Computed values

Q: What does r2SCAN give for an isolated 1.9 nm thick (110) slab of RuAl [Pm-3m, No. 221] (9 atomic planes, ordered array of 7.9 O adatoms per nm² on the upper surface, at 300 K, current flow in the [1-10] direction) (remark: not checked against measurements; magnetic here, unlike the bulk, perhaps spuriously; functionals differ widely on its moments)?
A: The ballistic conductance per unit width at E − EF = -0.2 eV is 21.3 G₀/nm, the ballistic conductance per unit width at E − EF = -0.1 eV is 20.8 G₀/nm, the ballistic conductance per unit width at E − EF = +0.1 eV is 18.1 G₀/nm and the ballistic conductance per unit width at E − EF = +0.2 eV is 16.4 G₀/nm.

Task: estimate the PBEsol on rescaled r2SCAN geometries result for a free-standing 1.03 nm thick (110) film of PtAl [P213] (18 atomic layers, both faces Al-terminated and cut 0.65 Å above the next Al/Pt layer, 300 K, current along [1-10]) (remark: not checked against measurements).
Answer: ballistic conductance normalised to width 5.18 G₀/nm, ballistic conductance per unit area 0.389 ×10¹⁵ S/m², specific ballistic conductance (G/A) divided by its bulk value 1.92 and CRTA conductivity divided by the bulk value at identical τ 1.55

Task: estimate the RPBE on rescaled r2SCAN geometries result for an isolated 1.75 nm thick (0001) slab of MoP [P-6m2, No. 187] (11-atomic-layer slab, Mo termination on both surfaces, 300 K, current ∥ [11-20]) (remark: not checked against measurements).
Answer: ballistic conductance per unit width at E − EF = -0.2 eV 15.0 G₀/nm, ballistic conductance per unit width at E − EF = -0.1 eV 13.8 G₀/nm, ballistic conductance per unit width at E − EF = +0.1 eV 12.3 G₀/nm and ballistic conductance per unit width at E − EF = +0.2 eV 12.9 G₀/nm

Task: estimate the r2SCAN on rescaled PBEsol geometries result for an isolated 0.8 nm thick (110) slab of CoAl [Pm-3m, No. 221] (number of atomic layers: 4, T: 300 K, transport axis: [001]) (remark: not checked against measurements).
Answer: ballistic conductance per unit width at E − EF = -0.2 eV 9.55 G₀/nm, ballistic conductance per unit width at E − EF = -0.1 eV 9.44 G₀/nm, ballistic conductance per unit width at E − EF = +0.1 eV 8.18 G₀/nm and ballistic conductance per unit width at E − EF = +0.2 eV 7.46 G₀/nm

Task: estimate the r2SCAN result for an isolated 1.17 nm thick (001) slab of MoSi2 [I4/mmm, No. 139] (9-atomic-layer slab, both surfaces Si-terminated, unrelaxed spacing of 1.29 Å to the subsurface Mo layer, ordered F adlayer (9.7 atoms/nm²) on the top surface, T = 300 K, transport along [110]) (remark: not checked against measurements).
Answer: ballistic conductance per unit width at E − EF = -0.2 eV 5.72 G₀/nm, ballistic conductance per unit width at E − EF = -0.1 eV 5.29 G₀/nm, ballistic conductance per unit width at E − EF = +0.1 eV 5.23 G₀/nm and ballistic conductance per unit width at E − EF = +0.2 eV 5.37 G₀/nm

Q: What does PBEsol on rescaled r2SCAN geometries give for a free-standing 0.71 nm thick (110) film of CuAl2 [I4/mcm] (7 atomic layers, both faces Al-terminated and cut 0.77 Å above the next Cu layer, 300 K, current along [001]) (remark: not checked against measurements)?
A: The ballistic conductance per unit width at E − EF = -0.2 eV is 8.89 G₀/nm, the ballistic conductance per unit width at E − EF = -0.1 eV is 8.69 G₀/nm, the ballistic conductance per unit width at E − EF = +0.1 eV is 8.90 G₀/nm and the ballistic conductance per unit width at E − EF = +0.2 eV is 8.80 G₀/nm.

Q: What does PBEsol + non-self-consistent spin-orbit coupling on rescaled r2SCAN geometries give for an isolated 0.68 nm thick (110) slab of Ir [Fm-3m, No. 225] (5 atomic planes, ordered array of 9.5 O adatoms per nm² on the upper surface, at 300 K, current flow in the [001] direction) (remark: not checked against measurements)?
A: The ballistic conductance normalised to width is 6.94 G₀/nm, the ballistic conductance per unit area is 0.793 ×10¹⁵ S/m², the specific ballistic conductance (G/A) divided by its bulk value is 0.407 and the CRTA conductivity divided by the bulk value at identical τ is 0.149.

Q: What does r2SCAN give for an isolated 1.18 nm thick (001) slab of NbAs [I4_1md, No. 109] (8 atomic layers thick, inequivalent surfaces, Nb-terminated top covered by an ordered nitrogen overlayer at 8.3 atoms nm⁻², T = 300 K, current ∥ the less conductive in-plane ⟨100⟩ axis) (remark: not checked against measurements)?
A: The ballistic conductance normalised to width is 4.74 G₀/nm, the ballistic conductance per unit area is 0.311 ×10¹⁵ S/m², the specific ballistic conductance (G/A) divided by its bulk value is 6.17 and the CRTA conductivity divided by the bulk value at identical τ is 4.26.

Q: What does r2SCAN give for an isolated 1.17 nm thick (110) slab of Au [Fm-3m, No. 225] (number of atomic layers: 8, T: 300 K, transport axis: [001]) (remark: not checked against measurements)?
A: The ballistic conductance normalised to width is 11.0 G₀/nm, the ballistic conductance per unit area is 0.728 ×10¹⁵ S/m², the specific ballistic conductance (G/A) divided by its bulk value is 0.840 and the CRTA conductivity divided by the bulk value at identical τ is 0.705.

Task: estimate the RPBE on rescaled r2SCAN geometries result for a free-standing 1.12 nm thick (110) film of Mo [Im-3m] (5 atomic layers, with 7.1 Cl atoms/nm² adsorbed in an ordered layer on the top face, 300 K, current along [001]) (remark: not checked against measurements; the adsorbed atoms are so close that they probably repel and overlap).
Answer: ballistic conductance normalised to width 12.8 G₀/nm, ballistic conductance per unit area 0.885 ×10¹⁵ S/m², specific ballistic conductance (G/A) divided by its bulk value 0.710, CRTA conductivity divided by the bulk value at identical τ 0.526 and ballistic conductance normalized to the clean-film value in the same crystallographic direction 0.648

Q: What does RPBE on rescaled r2SCAN geometries give for an isolated 1.31 nm thick (100) slab of CoSi [P2_13, No. 198] (slab of 24 atomic layers ending in Co/Si on each side, both truncated 0.87 Å above the next Co/Si plane, 300 K, current flow along the in-plane <100> axis of lower conductance) (remark: not checked against measurements; functionals differ widely on its moments)?
A: The ballistic conductance normalised to width is 3.81 G₀/nm, the ballistic conductance per unit area is 0.221 ×10¹⁵ S/m², the specific ballistic conductance (G/A) divided by its bulk value is 2.93, the CRTA conductivity divided by the bulk value at identical τ is 2.52 and the ballistic conductance fraction max(G↑, G↓)/(G↑ + G↓) is 50 %.

Task: estimate the RPBE on rescaled r2SCAN geometries result for a free-standing 0.44 nm thick (111) film of Rh [Fm-3m] (2 atomic layers, 300 K, current along [10-1]) (remark: not checked against measurements; the relaxation wasn't fully converged).
Answer: ballistic conductance per unit width at E − EF = -0.2 eV 11.9 G₀/nm, ballistic conductance per unit width at E − EF = -0.1 eV 11.8 G₀/nm, ballistic conductance per unit width at E − EF = +0.1 eV 11.3 G₀/nm and ballistic conductance per unit width at E − EF = +0.2 eV 11.6 G₀/nm

Q: What does RPBE on rescaled r2SCAN geometries give for a free-standing 1.48 nm thick (110) film of IrAl [Pm-3m] (7 atomic layers, 300 K, current along [1-10]) (remark: not checked against measurements)?
A: The ballistic conductance per unit width at E − EF = -0.2 eV is 7.00 G₀/nm, the ballistic conductance per unit width at E − EF = -0.1 eV is 6.86 G₀/nm, the ballistic conductance per unit width at E − EF = +0.1 eV is 6.58 G₀/nm and the ballistic conductance per unit width at E − EF = +0.2 eV is 6.67 G₀/nm.

Task: estimate the PBEsol on rescaled r2SCAN geometries result for an isolated 0.44 nm thick (0001) slab of NbSi2 [P6_222, No. 180] (number of atomic layers: 2, T: 300 K, transport axis: [10-10]) (remark: not checked against measurements).
Answer: ballistic conductance per unit width at E − EF = -0.2 eV 3.49 G₀/nm, ballistic conductance per unit width at E − EF = -0.1 eV 3.89 G₀/nm, ballistic conductance per unit width at E − EF = +0.1 eV 4.32 G₀/nm and ballistic conductance per unit width at E − EF = +0.2 eV 3.74 G₀/nm

Q: What does PBEsol on rescaled r2SCAN geometries give for an isolated 4.12 nm thick (0001) slab of WC [P-6m2, No. 187] (29-atomic-layer slab, W termination on both surfaces, 300 K, current ∥ [1-100]) (remark: not checked against measurements)?
A: The ballistic conductance normalised to width is 17.8 G₀/nm, the ballistic conductance per unit area is 0.336 ×10¹⁵ S/m², the specific ballistic conductance (G/A) divided by its bulk value is 1.11 and the CRTA conductivity divided by the bulk value at identical τ is 1.09.

Task: estimate the RPBE on rescaled r2SCAN geometries result for an isolated 1.16 nm thick (100) slab of Ta [Im-3m, No. 229] (number of atomic layers: 7, T: 300 K, transport axis: [001]) (remark: not checked against measurements).
Answer: ballistic conductance per unit width at E − EF = -0.2 eV 18.1 G₀/nm, ballistic conductance per unit width at E − EF = -0.1 eV 16.8 G₀/nm, ballistic conductance per unit width at E − EF = +0.1 eV 13.4 G₀/nm and ballistic conductance per unit width at E − EF = +0.2 eV 12.0 G₀/nm

Task: estimate the r2SCAN result for an isolated 3.03 nm thick (110) slab of Cu [Fm-3m, No. 225] (number of atomic layers: 24, T: 300 K, transport axis: [001]) (remark: not checked against measurements).
Answer: ballistic conductance normalised to width 36.0 G₀/nm, ballistic conductance per unit area 0.919 ×10¹⁵ S/m², specific ballistic conductance (G/A) divided by its bulk value 0.830 and CRTA conductivity divided by the bulk value at identical τ 0.753

Q: What does RPBE on rescaled r2SCAN geometries give for an isolated 1.23 nm thick (111) slab of CoSi2 [Fm-3m, No. 225] (12-atomic-layer slab, both surfaces Si-terminated, unrelaxed spacing of 0.77 Å to the subsurface Co layer, ordered H adlayer (8.2 atoms/nm²) on the top surface, T = 300 K, transport along [10-1]) (remark: not checked against measurements)?
A: The ballistic conductance normalised to width is 11.2 G₀/nm, the ballistic conductance per unit area is 0.700 ×10¹⁵ S/m², the specific ballistic conductance (G/A) divided by its bulk value is 0.893, the CRTA conductivity divided by the bulk value at identical τ is 0.682 and the ballistic conductance normalized to the clean-film value in the same crystallographic direction is 0.838.

Task: estimate the RPBE on rescaled r2SCAN geometries result for an isolated 0.68 nm thick (110) slab of WSi2 [I4/mmm, No. 139] (3 atomic planes, ordered array of 5.6 Cl adatoms per nm² on the upper surface, at 300 K, current flow in the [1-10] direction) (remark: not checked against measurements).
Answer: ballistic conductance per unit width at E − EF = -0.2 eV 3.24 G₀/nm, ballistic conductance per unit width at E − EF = -0.1 eV 4.66 G₀/nm, ballistic conductance per unit width at E − EF = +0.1 eV 4.92 G₀/nm and ballistic conductance per unit width at E − EF = +0.2 eV 4.23 G₀/nm

Q: What does RPBE on rescaled r2SCAN geometries give for an isolated 1.76 nm thick (001) slab of TaAs [I4_1md, No. 109] (12 atomic planes, different top and bottom terminations (top: Ta), 300 K, current flow in the better-conducting in-plane ⟨100⟩ direction) (remark: not checked against measurements)?
A: The ballistic conductance per unit width at E − EF = -0.2 eV is 8.93 G₀/nm, the ballistic conductance per unit width at E − EF = -0.1 eV is 8.15 G₀/nm, the ballistic conductance per unit width at E − EF = +0.1 eV is 5.26 G₀/nm and the ballistic conductance per unit width at E − EF = +0.2 eV is 4.85 G₀/nm.

Q: What does PBEsol on rescaled r2SCAN geometries give for an isolated 1.07 nm thick (111) slab of NiAl [Pm-3m, No. 221] (13 atomic planes, Al termination on each side, ordered N adsorption on the top surface at 7.1 atoms nm⁻², [10-1] transport at 300 K) (remark: not checked against measurements)?
A: The ballistic conductance normalised to width is 7.47 G₀/nm, the ballistic conductance per unit area is 0.539 ×10¹⁵ S/m², the specific ballistic conductance (G/A) divided by its bulk value is 0.522, the CRTA conductivity divided by the bulk value at identical τ is 0.308 and the ballistic conductance normalized to the clean-film value in the same crystallographic direction is 0.788.

Q: What does PBEsol on rescaled r2SCAN geometries give for an isolated 1.35 nm thick (110) slab of W [Im-3m, No. 229] (number of atomic layers: 6, T: 300 K, transport axis: [001]) (remark: not checked against measurements)?
A: The ballistic conductance per unit width at E − EF = -0.2 eV is 20.9 G₀/nm, the ballistic conductance per unit width at E − EF = -0.1 eV is 20.5 G₀/nm, the ballistic conductance per unit width at E − EF = +0.1 eV is 21.9 G₀/nm and the ballistic conductance per unit width at E − EF = +0.2 eV is 23.4 G₀/nm.

Task: estimate the r2SCAN on rescaled PBEsol geometries result for an isolated 1.2 nm thick (111) slab of Co [Fm-3m, No. 225] (number of atomic layers: 6, T: 300 K, transport axis: [10-1]) (remark: not checked against measurements).
Answer: ballistic conductance normalised to width 18.7 G₀/nm, ballistic conductance per unit area 1.19 ×10¹⁵ S/m², specific ballistic conductance (G/A) divided by its bulk value 0.917, CRTA conductivity divided by the bulk value at identical τ 0.882 and percentage of ballistic conductance carried by majority-spin electrons 48 %

Task: estimate the PBEsol on rescaled r2SCAN geometries result for an isolated 0.61 nm thick (100) slab of Al3Sc [Pm-3m, No. 221] (3 atomic planes, Al termination on each side, ordered O adsorption on the top surface at 6 atoms nm⁻², [010] transport at 300 K) (remark: not checked against measurements).
Answer: ballistic conductance per unit width at E − EF = -0.2 eV 5.28 G₀/nm, ballistic conductance per unit width at E − EF = -0.1 eV 5.52 G₀/nm, ballistic conductance per unit width at E − EF = +0.1 eV 3.74 G₀/nm and ballistic conductance per unit width at E − EF = +0.2 eV 3.72 G₀/nm